compound & symmetry & case & method & result \\
\hline
ZnGeAs2 & R3m, #160 & (01-12) facet, terminated by half a plane of Zn, with 2 As beneath and, on the other side, terminated by half a plane of Zn, with Ge beneath & r2SCAN & surface energy averaged over both terminations 0.70 J m⁻²; mean surface stress (fxx + fyy)/2 (tension positive) 1.1 N/m \\
ScHf3N4 & Pm-3m, #221 & (210) facet, Hf2N2-terminated, with ScHfN2 beneath and, on the other side, ScHfN2-terminated, with Hf2N2 beneath & r2SCAN & surface energy averaged over both terminations 2.39 J m⁻²; mean surface stress (fxx + fyy)/2 (tension positive) 2.1 N/m \\
Y11Sn10 & I4/mmm, #139 & (001) facet, terminated by half a plane of Y, with Sn beneath and, on the other side, terminated by half a plane of Y, with Y4Sn8 beneath & r2SCAN & surface energy averaged over both terminations 1.05 J m⁻²; mean surface stress (fxx + fyy)/2 (tension positive) 0.8 N/m \\
Nb4WMo3 & P4/mmm, #123 & (001) facet, Mo-terminated, with Nb, Mo, Nb and Mo beneath and, on the other side, Nb-terminated, with W beneath & r2SCAN & surface energy averaged over both terminations 3.41 J m⁻²; mean surface stress (fxx + fyy)/2 (tension positive) 1.9 N/m \\
Zr8O3N & C2/m, #12 & (11-1) facet, terminated by 2 Zr, with 2 O beneath and, on the other side, terminated by 2 Zr, with ON beneath & r2SCAN & surface energy averaged over both terminations 1.63 J m⁻²; mean surface stress (fxx + fyy)/2 (tension positive) 2.3 N/m \\
ZrV2Ga4 & I4/mmm, #139 & (110) facet, ZrGa2-terminated, with Ga beneath and, on the other side, Ga-terminated, with 2 V beneath & r2SCAN & surface energy averaged over both terminations 1.81 J m⁻²; mean surface stress (fxx + fyy)/2 (tension positive) 2.2 N/m \\
BaSr2Ca & Fm-3m & (111) surface, ending in Sr over Ca and, on the other side, ending in Ba over Sr & r2SCAN & surface energy averaged over both terminations 0.46 J m⁻²; mean surface stress (fxx + fyy)/2 (tension positive) 0.3 N/m \\
Zr6NiAl2 & P-62m, #189 & (11-20) facet, Zr-terminated, with 2 Zr beneath and, on the other side, terminated by 2 Zr, with NiAl2 beneath & r2SCAN & surface energy averaged over both terminations 1.82 J m⁻²; mean surface stress (fxx + fyy)/2 (tension positive) 1.2 N/m \\
Y4TaN5 & I4, #79 & (101) facet, Y-terminated, with N, Y, N and Ta beneath and, on the other side, N-terminated, with Y beneath & r2SCAN & surface energy averaged over both terminations 1.60 J m⁻²; mean surface stress (fxx + fyy)/2 (tension positive) 0.6 N/m \\
Sr2Pt3AuGa4 & P-4m2, #115 & (001) facet, Sr-terminated, with Pt beneath and, on the other side, Ga-terminated, with PtAu beneath & r2SCAN & surface energy averaged over both terminations 1.03 J m⁻²; mean surface stress (fxx + fyy)/2 (tension positive) 1.1 N/m \\
Ca2In9Ga & P4/mmm, #123 & (001) facet, InGa-terminated, with 2 In beneath and, on the other side, terminated by 2 In, with Ca beneath & r2SCAN & surface energy averaged over both terminations 0.45 J m⁻²; mean surface stress (fxx + fyy)/2 (tension positive) 1.3 N/m \\
Ba3GaO & Pnma, #62 & (010) facet, terminated by half a plane of Ba, with O beneath and, on the other side, terminated by half a plane of Ba, with BaGa beneath & r2SCAN+rVV10 & surface energy averaged over both terminations 0.72 J m⁻²; mean surface stress (fxx + fyy)/2 (tension positive) 0.2 N/m \\
InTaS2 & P-6m2, #187 & (10-12) facet, terminated by half a plane of S, with In beneath and, on the other side, terminated by half a plane of S, with TaS beneath & r2SCAN & surface energy averaged over both terminations 0.72 J m⁻²; mean surface stress (fxx + fyy)/2 (tension positive) 0.7 N/m \\
Nb4RhPt3 & C2/m & (20-1) surface, ending in Pt over Nb, Pt, Nb and Rh and, on the other side, ending in Nb over Pt, Nb and Rh & r2SCAN & surface energy averaged over both terminations 2.80 J m⁻²; mean surface stress (fxx + fyy)/2 (tension positive) 0.9 N/m \\
Y10In3Sn3 & P-62m & (10-10) surface, ending in 2 Y over 2 Y and InSn and, on the other side, ending in Y2InSn over 2 Y & r2SCAN & surface energy averaged over both terminations 1.13 J m⁻²; mean surface stress (fxx + fyy)/2 (tension positive) 0.7 N/m \\
Ti5Si3 & I4/mcm, #140 & (001) facet, Si-terminated, with 2 Ti beneath and, on the other side, terminated by 2 Ti, with TiSi2 beneath & r2SCAN & surface energy averaged over both terminations 2.16 J m⁻²; mean surface stress (fxx + fyy)/2 (tension positive) 1.1 N/m \\
EuRhGe3 & I4mm, #107 & (101) facet, terminated by half a plane of Eu, with Ge beneath & r2SCAN & surface energy averaged over both terminations 1.13 J m⁻²; mean surface stress (fxx + fyy)/2 (tension positive) 1.4 N/m \\
Ta2Co & I4/mcm, #140 & (110) facet, terminated by 2 Ta, with Ta beneath and, on the other side, Ta-terminated, with 2 Co beneath & r2SCAN & surface energy averaged over both terminations 3.01 J m⁻²; mean surface stress (fxx + fyy)/2 (tension positive) 2.8 N/m \\
Hg2CdS3 & Cc, #9 & (33-1) facet, Hg2CdS3-terminated, with Hg2CdS3 beneath & r2SCAN+rVV10 & surface energy averaged over both terminations 0.43 J m⁻²; mean surface stress (fxx + fyy)/2 (tension positive) 0.2 N/m \\
ZrFe2Zn20 & Fd-3m, #227 & (100) facet, terminated by 4 Zn, with Zn beneath and, on the other side, terminated by 2 Zn, with ZrZn4 beneath & r2SCAN & surface energy averaged over both terminations 1.44 J m⁻²; mean surface stress (fxx + fyy)/2 (tension positive) 1.4 N/m \\
BaAu2GeSe4 & I222, #23 & (011) facet, terminated by half a plane of Ba, with Se beneath & r2SCAN+rVV10 & surface energy averaged over both terminations 0.47 J m⁻²; mean surface stress (fxx + fyy)/2 (tension positive) 0.3 N/m \\
Si2BAs & I-42d, #122 & (112) facet, Si-terminated, with Si and BAs beneath and, on the other side, BAs-terminated, with Si beneath & r2SCAN & surface energy averaged over both terminations 1.46 J m⁻²; unoccupied surface-state position below the conduction band edge 0.17 eV; mean surface stress (fxx + fyy)/2 (tension positive) 0.6 N/m \\
Sr2Rh3IrSb4 & P-4m2 & (101) surface, ending in half a plane of Sr over IrSb and, on the other side, ending in half a plane of Sr over RhSb & r2SCAN & surface energy averaged over both terminations 0.86 J m⁻²; mean surface stress (fxx + fyy)/2 (tension positive) 1.0 N/m \\
Dy2CoGa8 & P4/mmm, #123 & (101) facet, Ga-terminated, with Ga and Dy beneath and, on the other side, Ga-terminated, with Dy beneath & r2SCAN & surface energy averaged over both terminations 1.30 J m⁻²; mean surface stress (fxx + fyy)/2 (tension positive) 1.4 N/m \\
SnTaS2 & P6_3/mmc, #194 & (10-11) facet, Sn-terminated, with S beneath and, on the other side, S-terminated, with S and Ta beneath & r2SCAN & surface energy averaged over both terminations 1.07 J m⁻²; mean surface stress (fxx + fyy)/2 (tension positive) 0.0 N/m \\
LiB13C2 & Imma, #74 & (110) facet, B-terminated, with C beneath and, on the other side, B-terminated, with B beneath & r2SCAN & surface energy averaged over both terminations 2.92 J m⁻²; filled surface-state position with respect to the VB maximum 0.39 eV; unoccupied surface-state position below the conduction band edge 1.46 eV; mean surface stress (fxx + fyy)/2 (tension positive) 1.0 N/m \\
CaLaPdAu & Amm2, #38 & (011) facet, Ca-terminated, with Pd beneath and, on the other side, La-terminated, with Au beneath & r2SCAN & surface energy averaged over both terminations 0.98 J m⁻²; mean surface stress (fxx + fyy)/2 (tension positive) 1.1 N/m \\
LaPd2Ga3 & P6/mmm, #191 & (10-10) facet, LaGa-terminated, with Pd beneath and, on the other side, Pd-terminated, with 2 Ga beneath & r2SCAN & surface energy averaged over both terminations 1.10 J m⁻²; mean surface stress (fxx + fyy)/2 (tension positive) 1.2 N/m \\
chalcopyrite CuGaSe2 & - & (101) facet, Cu-terminated, with Se and Cu beneath and, on the other side, Se-terminated, with Ga, Se and Ga beneath & r2SCAN & surface energy averaged over both terminations 0.47 J m⁻²; mean surface stress (fxx + fyy)/2 (tension positive) 0.1 N/m \\
Y2NiCu & Amm2, #38 & (001) facet, Y-terminated, with Ni beneath and, on the other side, Y-terminated, with Cu beneath & r2SCAN & surface energy averaged over both terminations 0.97 J m⁻²; mean surface stress (fxx + fyy)/2 (tension positive) 1.1 N/m \\
BaPtAuAl5 & Imm2 & (001) surface, ending in half a plane of BaAl over 2 Al and Pt and, on the other side, ending in half a plane of BaAl over 2 Al and Au & r2SCAN & surface energy averaged over both terminations 1.09 J m⁻²; mean surface stress (fxx + fyy)/2 (tension positive) 0.4 N/m \\
Pd2HfIn & Fm-3m & (100) surface, ending in 2 Pd over HfIn and, on the other side, ending in HfIn over 2 Pd & r2SCAN & surface energy averaged over both terminations 1.83 J m⁻²; mean surface stress (fxx + fyy)/2 (tension positive) 2.6 N/m \\